Simulation summary

compound & space group & case & functional & remark & relative volume change at 28% shear strain [%] \\
\hline
Si & #227 & periodically ordered alloy containing 1 Ti_Si per 16 Si lattice sites, charge-neutral Si$_{15}$Ti cell with F-43m symmetry, sheared on the (111) plane in the [11-2] direction, remaining stresses relaxed to zero & r²SCAN & the structure may change to another form before the highest stress & -5.1 \\